First-principles data

Sc4BSb2 (space group I4/mmm), -3% biaxial strain in the (100) plane by rSCAN -> DOS within ~0.2 eV of E_F 0.617 states/eV per atom
Ca3PdGa3Ge2 (space group P-62m), +2% biaxial strain in the (0001) plane by LAK -> DOS within ~0.2 eV of E_F 0.283 states/eV per atom
HfNb2Si2C5 (space group R3m), -4.5% biaxial strain in the (0001) plane by r2SCAN -> DOS within ~0.2 eV of E_F 0.404 states/eV per atom, E_strain 68.38 meV per atom, avg. in-plane stress (+ = tension) -19.89 GPa
V2MoS4Se2 (space group P-6m2) by TASK -> DOS within ~0.2 eV of E_F 0.114 states/eV per atom, electron spin polarization in an energy window around E_F 53.30 %, largest atomic spin magnetic moment 1.274 μ_B
ZrNiCuSi2 (space group I-4m2) by TM -> DOS within ~0.2 eV of E_F 0.272 states/eV per atom
Ni2MoS2Se4 (space group P3m1) by vdW-DF-cx -> DOS within ~0.2 eV of E_F 0.458 states/eV per atom
HfFeBC (space group P4/nmm) by GAM (remark: not the ground state) -> DOS within ~0.2 eV of E_F 0.439 states/eV per atom, electron spin polarization in an energy window around E_F -4.21 %, largest atomic spin magnetic moment 1.954 μ_B
TiNb2 (space group Cmcm), -2% biaxial strain in the (100) plane by HSE06 -> DOS within ~0.2 eV of E_F 1.047 states/eV per atom, E_strain 10.70 meV per atom, avg. in-plane stress (+ = tension) -4.132 GPa
NbCu2 (space group Immm) by LDA+SOC (remark: doubtful) -> DOS within ~0.2 eV of E_F 0.560 states/eV per atom, Fermi-surface average of v_F 3.845 10⁵ m/s
SrRhNiBiSb (space group P4/nmm) by r2SCAN-L -> DOS within ~0.2 eV of E_F 0.703 states/eV per atom
Cd3Y4Fe2 (space group P2/m), on the lattice of Mg3Y4Fe2 by LDA -> DOS within ~0.2 eV of E_F 1.062 states/eV per atom, electron spin polarization in an energy window around E_F -24.52 %, largest atomic spin magnetic moment 1.609 μ_B
β-ZrSi (space group Cmcm), +0.75% uniaxial strain along [100] by r2SCAN-L -> DOS within ~0.2 eV of E_F 0.271 states/eV per atom, Fermi-surface average of v_F 4.708 10⁵ m/s, E_strain 0.483 meV per atom, stress along the uniaxial loading direction (positive for tension) 1.267 GPa
SrPd2In (space group Pmma), +2% biaxial strain in the (001) plane, other dimensions held by PBEsol -> DOS within ~0.2 eV of E_F 0.420 states/eV per atom, E_strain 8.481 meV per atom, avg. in-plane stress (+ = tension) 2.958 GPa
In3Ag2Co2Sb3 (space group P3m1), at 4 GPa by r2SCAN+SOC -> DOS within ~0.2 eV of E_F 0.468 states/eV per atom
NbW8 (space group I4/mmm), +3% biaxial strain in the (001) plane by OFR2 -> DOS within ~0.2 eV of E_F 0.413 states/eV per atom
Pd2AuNiSn4 (space group P-3m1) by LAK -> DOS within ~0.2 eV of E_F 0.402 states/eV per atom